Simulation summary

carbon-doped oxide (SiCOH) with one CH3 per Si (amorphous Si22C22O33H66 model), reaction Si-CH3 + HF → Si-F + CH4 of one molecule with one Si-CH3 bond, after reaction at one Si–C bond (1.86 Å) chosen for its low-lying transition state, where the attacked Si had 2 O and 2 C neighbors and the leaving C had 3 H and 1 Si, at 110°, 111° and 112° to the bond
functional: r2SCAN+rVV10
remark: the glass is a bond-switching model
distance between the attacked Si and the F of the molecule: 1.61 Å